Calculated properties

Within DFT (LDA), a sheet of orthorhombic GeS (space group Pnma) (1 layer) is found to have an electron effective mass m* of 0.26 mₑ.